Calculated properties

Formula & Symmetry & Case & Theory & Result \\
\hline
(110) silver thiophosphate surface & Pmn21, #31 & top layer Ag, then AgS2 & DFT-r2SCAN & outward relaxation of surface Ag atoms relative to the slab center -0.72 Å \\
(101) In5S7 surface & C2/m, #12 & top layer S, then S and S & DFT-r2SCAN & outward relaxation of surface S atoms relative to the slab center -0.16 Å \\
Zn2NiO4 & Imma & (011) surface, ending in half a plane of Ni over Zn & DFT-r2SCAN & outward relaxation of surface Ni atoms relative to the slab center -0.14 Å \\
Hf6InN & R-3 & (3-2-12) surface, ending in Hf6InN over Hf6InN & DFT-r2SCAN & outward relaxation of surface N atoms relative to the slab center 0.16 Å; outward relaxation of surface In atoms relative to the slab center 0.03 Å \\
vanadium dioxide(B) & C2/m, #12 & (001) slab, top layer O, then V & DFT-r2SCAN & outward relaxation of surface O atoms relative to the slab center 0.06 Å \\
(100) Mn3SiO4F2 surface & Pnma, #62 & top layer 2 F, then MnO & r2SCAN+U & outward relaxation of surface F atoms relative to the slab center -0.12 Å \\
(10-2) cobalt pyroborate surface & P-1, #2 & top layer O, then O and Co2B2O & r2SCAN+U & outward relaxation of surface O atoms relative to the slab center -0.14 Å \\
(100) PbFCl-type zirconium oxysulfide surface & - & top layer ZrOS, then ZrOS & DFT-r2SCAN & outward relaxation of surface Zr atoms relative to the slab center -0.10 Å; outward relaxation of surface O atoms relative to the slab center 0.68 Å; outward relaxation of surface S atoms relative to the slab center -0.02 Å \\